DFT results

rVV10 predicts that monoclinic C5H4F2OS2 (C2/c, No. 15) (+0.5% isotropic strain within the (100) plane) has a ΔE vs. the undeformed cell of 0.068 meV per atom and an average of the two in-plane principal stresses (tension taken as positive) of 0.171 GPa. PBEsol+SOC gives rhombohedral Co-Pd compound CoPd5 (R32, No. 155) (-3% equibiaxial strain in (0001), other strain components zero) a magnetic moment per atom of 0.6 μB/atom. HISS gives orthorhombic Pu-Al compound PuAl2 (Cmmm, No. 65) a magnetic moment per atom of 0.0 μB/atom. r2SCAN+D3(BJ) gives orthorhombic Sn (tin) (Cmcm, No. 63) (-1.5% isotropic strain within the (001) plane) a ΔE vs. the undeformed cell of 4.891 meV per atom and an average of the two in-plane principal stresses (tension taken as positive) of -1.406 GPa.